First-principles data

Q: What does harmonic transition-state theory on r2SCAN+rVV10//rev-vdW-DF2 give for the decomposition of *CHC to *CH and *C on I-modified Rh(111) (I adatom coverage 4.0 nm⁻²) (1.01 nm² cell) (remark: the same calculation in rev-vdW-DF2 missed its lab check on clean surfaces' barriers; the saddle has no imaginary mode on a rigid slab; the barrier may be too low, as DFT didn't follow the whole path; the slab's lower magnetic state isn't used)?
A: The lg(k$_{fwd}$/s⁻¹) at 200 °C is 5.3, the lg(k$_{fwd}$/s⁻¹) at 300 °C is 6.7, the lg(k$_{fwd}$/s⁻¹) at 400 °C is 7.6 and the log10 k$_b$ (s⁻¹ per site, unit coverages) at 300 °C is 2.1.

Q: What does harmonic transition-state theory on optB88-vdW//rev-vdW-DF2 give for the reaction Co(CO)* → Co* + CO* on Si-terminated CoSi2(111) precovered with 16.1 Si per nm² (1.12 nm² cell) (remark: the same calculation in rev-vdW-DF2 missed its lab check on clean surfaces' barriers; the saddle has no imaginary mode on a rigid slab)?
A: The lg(k$_{fwd}$/s⁻¹) at 200 °C is -6.4, the lg(k$_{fwd}$/s⁻¹) at 300 °C is -3.1, the lg(k$_{fwd}$/s⁻¹) at 400 °C is -0.7 and the log10 k$_b$ (s⁻¹ per site, unit coverages) at 300 °C is 12.5.

Task: estimate the harmonic transition-state theory on RPBE//rev-vdW-DF2 result for the reaction Ir(EtCp)(cod)* + H* → Ir(cod)* + EtCpH* on Si-terminated IrSi(011) (axes b < a < c) (EtCpH: 1-ethylcyclopentadiene, cod: 1,5-cyclooctadiene) (remark: the path may rise further; the barrier may be far too high, as the path may not begin at the reactant's lowest pose; only an estimate, as no saddle converged).
Answer: log10 of the forward rate coefficient in s⁻¹ per surface site at 200 °C, for unit coverages of the reactants -6.2, log10 of the forward rate coefficient in s⁻¹ per surface site at 300 °C, for unit coverages of the reactants -3.0, log10 of the forward rate coefficient in s⁻¹ per surface site at 400 °C, for unit coverages of the reactants -0.8 and log10 k$_b$ (s⁻¹ per site, unit coverages) at 300 °C -20.2

Task: estimate the harmonic transition-state theory on optB88-vdW//rev-vdW-DF2 result for the dissociation of adsorbed AlHI into adsorbed AlI and H on the Al/Ir-terminated IrAl(110) surface (remark: the same calculation in rev-vdW-DF2 missed its lab check on barriers; a bond is so stretched that an adsorbate may be little more than its pieces).
Answer: lg(k$_{fwd}$/s⁻¹) at 200 °C 12.0, lg(k$_{fwd}$/s⁻¹) at 300 °C 12.2 and lg(k$_{fwd}$/s⁻¹) at 400 °C 12.3

Q: What does harmonic transition-state theory on RPBE//rev-vdW-DF2 give for Al(CH$_3$)$_3$Cl_ads + WCl$_5$_ads → Al(CH$_3$)$_2$Cl_ads + W(CH$_3$)Cl$_5$_ads over W(110) (remark: a bond is so stretched that an adsorbate may be little more than its pieces; the path may not begin at the reactant's pose; only an estimate, as no saddle converged)?
A: The log10 of the forward rate coefficient in s⁻¹ per surface site at 200 °C, for unit coverages of the reactants is -14.6, the log10 of the forward rate coefficient in s⁻¹ per surface site at 300 °C, for unit coverages of the reactants is -9.7 and the log10 of the forward rate coefficient in s⁻¹ per surface site at 400 °C, for unit coverages of the reactants is -6.2.

Task: estimate the harmonic transition-state theory on r2SCAN+rVV10//rev-vdW-DF2 result for surface decomposition of CH$_3$C(CH$_3$)NCHC* to CH$_3$C(CH$_2$)NCHC* + H* on the Si termination of NiSi$_2$(111) (remark: the same calculation in rev-vdW-DF2 missed its lab check on barriers).
Answer: lg(k$_{fwd}$/s⁻¹) at 200 °C 7.5, lg(k$_{fwd}$/s⁻¹) at 300 °C 8.3, lg(k$_{fwd}$/s⁻¹) at 400 °C 8.8 and log10 k$_b$ (s⁻¹ per site, unit coverages) at 300 °C 7.6

Task: estimate the harmonic transition-state theory on RPBE//rev-vdW-DF2 result for the reaction SiCl3F* → SiCl3* + F* on Si-terminated tetragonal WSi2(112) (remark: a lower path, on which other bonds change too, may exist; only an estimate, as no saddle converged; the reactant is unbound in this method, so this means little).
Answer: lg(k$_{fwd}$/s⁻¹) at 200 °C 0.4, lg(k$_{fwd}$/s⁻¹) at 300 °C 2.5 and lg(k$_{fwd}$/s⁻¹) at 400 °C 4.0

Task: estimate the harmonic transition-state theory on RPBE//rev-vdW-DF2 result for the dissociation of adsorbed SiHCl into adsorbed SiH and Cl on the Ni/Si-terminated NiSi(111) surface.
Answer: lg(k$_{fwd}$/s⁻¹) at 200 °C 7.2, lg(k$_{fwd}$/s⁻¹) at 300 °C 8.0, lg(k$_{fwd}$/s⁻¹) at 400 °C 8.7 and log10 k$_b$ (s⁻¹ per site, unit coverages) at 300 °C 1.1

Task: estimate the harmonic transition-state theory on r2SCAN+rVV10//rev-vdW-DF2 result for the reaction Mo((CH3)3CN)(N(CH3)2)2* → Mo((CH3)3CN)(N(CH3)2)* + N(CH3)2* on Mo(321) (remark: the same calculation in rev-vdW-DF2 missed its lab check on barriers).
Answer: lg(k$_{fwd}$/s⁻¹) at 200 °C 10.5, lg(k$_{fwd}$/s⁻¹) at 300 °C 11.0 and lg(k$_{fwd}$/s⁻¹) at 400 °C 11.3

Task: estimate the harmonic transition-state theory on rev-vdW-DF2 result for the elementary step cyclo[C(CH$_2$CH$_3$)CH$_2$CH$_2$CHCHCH]* → cyclo[C(CH$_2$CH$_3$)CH$_2$CHCHCHCH]* + H* on the Ru(0001) surface (remark: this method missed its lab check on barriers).
Answer: lg(k$_{fwd}$/s⁻¹) at 200 °C 13.0, lg(k$_{fwd}$/s⁻¹) at 300 °C 13.1, lg(k$_{fwd}$/s⁻¹) at 400 °C 13.1, log10 k$_b$ (s⁻¹ per site, unit coverages) at 300 °C 5.5 and log10 of the reactive uptake coefficient per gas-surface collision at T = 300 °C 0.0

Task: estimate the harmonic transition-state theory on rev-vdW-DF2 result for Cl loss from SiClOCH(CH$_2$N(CH$_3$)$_2$)(CH$_3$)* to give SiOCH(CH$_2$N(CH$_3$)$_2$)(CH$_3$)* + Cl* on the Ni-terminated (100) facet of δ-Ni$_2$Si (axis order b < a < c) (remark: this method missed its lab check on barriers; the barrier may be far too high, as the path may not begin at the reactant's lowest pose).
Answer: lg(k$_{fwd}$/s⁻¹) at 200 °C 8.0, lg(k$_{fwd}$/s⁻¹) at 300 °C 8.8, lg(k$_{fwd}$/s⁻¹) at 400 °C 9.4 and log10 k$_b$ (s⁻¹ per site, unit coverages) at 300 °C 9.2

Task: estimate the harmonic transition-state theory on r2SCAN+rVV10//rev-vdW-DF2 result for the reaction Ta((CH3)3CN)(N(CH3)2)2(NH3)* → Ta((CH3)3CN)(HN(CH3)2)(N(CH3)2)(NH2)* on N-terminated ε-TaN(10-11) (remark: the same calculation in rev-vdW-DF2 missed its lab check on barriers).
Answer: lg(k$_{fwd}$/s⁻¹) at 200 °C 6.4, lg(k$_{fwd}$/s⁻¹) at 300 °C 7.6, lg(k$_{fwd}$/s⁻¹) at 400 °C 8.4 and log10 k$_r$ (s⁻¹) for the reverse reaction at 300 °C 5.2

Q: What does harmonic transition-state theory on RPBE//rev-vdW-DF2 give for the reaction CH3Cl* → CH3* + Cl* on Mo/N-terminated β-Mo2N(001)?
A: The lg(k$_{fwd}$/s⁻¹) at 200 °C is 10.0, the lg(k$_{fwd}$/s⁻¹) at 300 °C is 10.7, the lg(k$_{fwd}$/s⁻¹) at 400 °C is 11.2, the log10 k$_b$ (s⁻¹ per site, unit coverages) at 300 °C is -2.8 and the log10 of the reactive uptake coefficient per gas-surface collision at T = 300 °C is -3.8.

Task: estimate the harmonic transition-state theory on r2SCAN+rVV10//rev-vdW-DF2 result for dissociation of adsorbed NH$_2$ into adsorbed NH and an adsorbed H atom on Si-terminated PtSi(011) (axes b < a < c) (remark: the same calculation in rev-vdW-DF2 missed its lab check on barriers).
Answer: lg(k$_{fwd}$/s⁻¹) at 200 °C -6.9, lg(k$_{fwd}$/s⁻¹) at 300 °C -3.5 and lg(k$_{fwd}$/s⁻¹) at 400 °C -1.1

Task: estimate the harmonic transition-state theory on rev-vdW-DF2 result for splitting of Ti(C$_2$H$_4$)(CH$_3$)Cl$_2$* into Ti(CH$_3$)Cl$_2$* and C$_2$H$_4$* on Al-terminated γ-TiAl(110) (remark: this method missed its lab check on barriers).
Answer: lg(k$_{fwd}$/s⁻¹) at 200 °C 6.8, lg(k$_{fwd}$/s⁻¹) at 300 °C 7.9, lg(k$_{fwd}$/s⁻¹) at 400 °C 8.7 and log10 k$_b$ (s⁻¹ per site, unit coverages) at 300 °C 11.8

Task: estimate the harmonic transition-state theory on RPBE//rev-vdW-DF2 result for the reaction Ta(N(CH3)2)4* → Ta(N(CH3)2)3* + N(CH3)2* on Al-terminated Al3Ta(110) (remark: the barrier may be too low, as DFT didn't follow the whole path).
Answer: lg(k$_{fwd}$/s⁻¹) at 200 °C 8.1, lg(k$_{fwd}$/s⁻¹) at 300 °C 9.0, lg(k$_{fwd}$/s⁻¹) at 400 °C 9.6 and log10 k$_b$ (s⁻¹ per site, unit coverages) at 300 °C -4.5

Q: What does harmonic transition-state theory on rev-vdW-DF2 give for the reaction chain-C6* → 2 CCC* on Al/Rh-terminated RhAl(110) (chain-C6: a chain of bare carbon atoms) (remark: this method missed its lab check on barriers; a much lower path may exist)?
A: The lg(k$_{fwd}$/s⁻¹) at 200 °C is -11.3, the lg(k$_{fwd}$/s⁻¹) at 300 °C is -7.3, the lg(k$_{fwd}$/s⁻¹) at 400 °C is -4.5 and the log10 k$_b$ (s⁻¹ per site, unit coverages) at 300 °C is 7.7.

Task: estimate the harmonic transition-state theory on optB88-vdW//rev-vdW-DF2 result for TiF$_4$* + SiH$_3$* → TiF$_3$* + SiH$_3$F* on C54-TiSi$_2$(111) (Si termination) (remark: the same calculation in rev-vdW-DF2 missed its lab check on barriers; only an estimate, as no saddle converged).
Answer: log10 of the forward rate coefficient in s⁻¹ per surface site at 200 °C, for unit coverages of the reactants 7.3, log10 of the forward rate coefficient in s⁻¹ per surface site at 300 °C, for unit coverages of the reactants 8.1, log10 of the forward rate coefficient in s⁻¹ per surface site at 400 °C, for unit coverages of the reactants 8.7 and log10 k$_b$ (s⁻¹ per site, unit coverages) at 300 °C 6.8

Q: What does harmonic transition-state theory on rev-vdW-DF2 give for the dissociation of adsorbed HCHO into adsorbed HCO and H on the Al/Sc-terminated Al$_3$Sc(111) surface (remark: this method missed its lab check on barriers)?
A: The lg(k$_{fwd}$/s⁻¹) at 200 °C is 4.7, the lg(k$_{fwd}$/s⁻¹) at 300 °C is 6.1, the lg(k$_{fwd}$/s⁻¹) at 400 °C is 7.2, the log10 k$_b$ (s⁻¹ per site, unit coverages) at 300 °C is 8.3 and the log10 of the reactive uptake coefficient per gas-surface collision at T = 300 °C is 0.0.

Q: What does harmonic transition-state theory on optB88-vdW//rev-vdW-DF2 give for the reaction CH2NH* → CH2N* + H* on Pt(111) (remark: the same calculation in rev-vdW-DF2 missed its lab check on barriers)?
A: The lg(k$_{fwd}$/s⁻¹) at 200 °C is 1.2, the lg(k$_{fwd}$/s⁻¹) at 300 °C is 3.4, the lg(k$_{fwd}$/s⁻¹) at 400 °C is 5.0, the log10 k$_b$ (s⁻¹ per site, unit coverages) at 300 °C is 3.6 and the log10 of the reactive uptake coefficient per gas-surface collision at T = 300 °C is -2.6.

Task: estimate the harmonic transition-state theory on optB88-vdW//rev-vdW-DF2 result for the reaction CH2C(O)CHNC* → CH2C(CH)O* + CN* on Cu(111) (remark: the same calculation in rev-vdW-DF2 missed its lab check on barriers).
Answer: lg(k$_{fwd}$/s⁻¹) at 200 °C 1.6, lg(k$_{fwd}$/s⁻¹) at 300 °C 3.8, lg(k$_{fwd}$/s⁻¹) at 400 °C 5.3 and log10 k$_b$ (s⁻¹ per site, unit coverages) at 300 °C 5.6

Task: estimate the harmonic transition-state theory on RPBE//rev-vdW-DF2 result for HF* → F* + H* on Si-terminated Mo$_3$Si(110).
Answer: lg(k$_{fwd}$/s⁻¹) at 200 °C 7.8, lg(k$_{fwd}$/s⁻¹) at 300 °C 8.5, lg(k$_{fwd}$/s⁻¹) at 400 °C 8.9, log10 k$_b$ (s⁻¹ per site, unit coverages) at 300 °C 1.3 and log10 of the reactive uptake coefficient per gas-surface collision at T = 300 °C -5.6

Q: What does harmonic transition-state theory on optB88-vdW//rev-vdW-DF2 give for the reaction Co(tmeda)Cl2* + Al* → Co(tmeda)Cl* + AlCl* on Al/Co-terminated CoAl(110) (tmeda: tetramethylethylenediamine) (remark: the same calculation in rev-vdW-DF2 missed its lab check on barriers; the path may rise further; only an estimate, as no saddle converged; further bonds break past the saddle)?
A: The log10 of the forward rate coefficient in s⁻¹ per surface site at 200 °C, for unit coverages of the reactants is 4.8, the log10 of the forward rate coefficient in s⁻¹ per surface site at 300 °C, for unit coverages of the reactants is 6.0, the log10 of the forward rate coefficient in s⁻¹ per surface site at 400 °C, for unit coverages of the reactants is 6.9 and the log10 k$_b$ (s⁻¹ per site, unit coverages) at 300 °C is -7.3.

Task: estimate the harmonic transition-state theory on RPBE//rev-vdW-DF2 result for H elimination from cyclo[CH$_2$CH$_2$CH$_2$CH$_2$CH$_2$]* to give cyclo[CH$_2$CH$_2$CH$_2$CH$_2$CH]* + H* on the Si-terminated (011) face of RhSi in the MnP structure (b < a < c) (remark: the reactant is unbound in this method, so this means little).
Answer: lg(k$_{fwd}$/s⁻¹) at 200 °C 0.5, lg(k$_{fwd}$/s⁻¹) at 300 °C 2.5 and lg(k$_{fwd}$/s⁻¹) at 400 °C 4.0

Task: estimate the harmonic transition-state theory on RPBE//rev-vdW-DF2 result for the reaction TiBr4* + SiH3* → TiBr3* + SiH3Br* on Si-terminated TiSi(210) (axes b < c < a) (remark: a lower minimum lies just before the saddle).
Answer: log10 of the forward rate coefficient in s⁻¹ per surface site at 200 °C, for unit coverages of the reactants 4.9, log10 of the forward rate coefficient in s⁻¹ per surface site at 300 °C, for unit coverages of the reactants 6.3 and log10 of the forward rate coefficient in s⁻¹ per surface site at 400 °C, for unit coverages of the reactants 7.3

Q: What does harmonic transition-state theory on r2SCAN+rVV10//rev-vdW-DF2 give for the elementary step CH$_3$N(C)CH$_2$C* + * → CH$_3$N(C)CHC* + H* on Ni(111) (remark: the same calculation in rev-vdW-DF2 missed its lab check on barriers)?
A: The lg(k$_{fwd}$/s⁻¹) at 200 °C is 4.6, the lg(k$_{fwd}$/s⁻¹) at 300 °C is 6.0, the lg(k$_{fwd}$/s⁻¹) at 400 °C is 7.0 and the log10 k$_b$ (s⁻¹ per site, unit coverages) at 300 °C is 4.4.

Q: What does harmonic transition-state theory on optB88-vdW//rev-vdW-DF2 give for the dissociation of adsorbed CH$_3$Cl into adsorbed CH$_3$ and Cl on the N/Ti-terminated TiN(100) surface (remark: the same calculation in rev-vdW-DF2 missed its lab check on barriers; a structure isn't fully relaxed)?
A: The lg(k$_{fwd}$/s⁻¹) at 200 °C is 11.2, the lg(k$_{fwd}$/s⁻¹) at 300 °C is 11.7, the lg(k$_{fwd}$/s⁻¹) at 400 °C is 12.0, the log10 k$_b$ (s⁻¹ per site, unit coverages) at 300 °C is -2.8 and the log10 of the reactive uptake coefficient per gas-surface collision at T = 300 °C is 0.0.

Q: What does harmonic transition-state theory on rev-vdW-DF2 give for the formation of surface-bound AlCl2 and acac fragments from Al(acac)Cl2 adsorbed on the Al/Ni-terminated (110) facet of NiAl (acac: acetylacetonate) (remark: this method missed its lab check on barriers)?
A: The lg(k$_{fwd}$/s⁻¹) at 200 °C is 5.6, the lg(k$_{fwd}$/s⁻¹) at 300 °C is 7.0, the lg(k$_{fwd}$/s⁻¹) at 400 °C is 8.0, the log10 k$_b$ (s⁻¹ per site, unit coverages) at 300 °C is 10.6 and the log10 of the reactive uptake coefficient per gas-surface collision at T = 300 °C is -2.1.

Q: What does harmonic transition-state theory on RPBE//rev-vdW-DF2 give for the reaction Ir(chd)* + O* → Ir* + cyclo[CH(O)CHCH2CH2CHCH]* on Ir(111) (chd: 1,3-cyclohexadiene) (remark: the saddle is only one stage's, and another may be higher; a much lower path may exist; DFT didn't follow the whole path)?
A: The log10 of the forward rate coefficient in s⁻¹ per surface site at 200 °C, for unit coverages of the reactants is -20.1, the log10 of the forward rate coefficient in s⁻¹ per surface site at 300 °C, for unit coverages of the reactants is -14.6, the log10 of the forward rate coefficient in s⁻¹ per surface site at 400 °C, for unit coverages of the reactants is -10.8 and the log10 k$_b$ (s⁻¹ per site, unit coverages) at 300 °C is 3.1.

Q: What does harmonic transition-state theory on rev-vdW-DF2 give for the dissociation of adsorbed CH$_3$CH(CH$_3$)NC(CH$_3$)NC(CH$_2$)CH$_3$ into adsorbed CH$_3$CH(CH$_3$)NC(CH$_3$)NC(CH)CH$_3$ and H on the Co/Si-terminated CoSi(100) surface (remark: this method missed its lab check on barriers)?
A: The lg(k$_{fwd}$/s⁻¹) at 200 °C is 1.4, the lg(k$_{fwd}$/s⁻¹) at 300 °C is 3.6, the lg(k$_{fwd}$/s⁻¹) at 400 °C is 5.1 and the log10 k$_b$ (s⁻¹ per site, unit coverages) at 300 °C is 12.3.

Q: What does harmonic transition-state theory on RPBE//rev-vdW-DF2 give for the reaction C6H6* → cyclo[CCHCHCHCHCH]* + H* on Si-terminated tetragonal MoSi2(112) precovered with 16.9 Si per nm² (1.24 nm² cell) (remark: the surface itself rearranges; the layer rearranges into a lower form than its reference; the layer has a lower arrangement that the search missed; counts from the reactant's rearranged layer; the top may be too high, as its layer is in a higher form than the reactant's; the reactant is unbound in this method, so this means little)?
A: The lg(k$_{fwd}$/s⁻¹) at 200 °C is -5.4, the lg(k$_{fwd}$/s⁻¹) at 300 °C is -2.4 and the lg(k$_{fwd}$/s⁻¹) at 400 °C is -0.2.

Task: estimate the harmonic transition-state theory on rev-vdW-DF2 result for the reaction Nb(CH3)3Cl2* → Nb(CH3)2Cl2* + CH3* on Si-terminated NbSi2(10-12) (remark: this method missed its lab check on barriers).
Answer: lg(k$_{fwd}$/s⁻¹) at 200 °C 11.4, lg(k$_{fwd}$/s⁻¹) at 300 °C 11.7, lg(k$_{fwd}$/s⁻¹) at 400 °C 11.9 and log10 of the reactive uptake coefficient per gas-surface collision at T = 300 °C 0.0